According to DD-RSH-CAM, F-site Br (BrF) in CaF2 (calcium fluoride) (Fm-3m, no. 225) (remark: this charge state isn't settled) has a dNN(Br–Ca) at q = -1 of 2.67 angstrom, a Br displacement from the ideal lattice site, charge state -1 of 0.27 angstrom, a dNN(Br–Ca) at q = -2 of 2.67 angstrom and a Br displacement from the ideal lattice site, charge state -2 of 0.36 angstrom.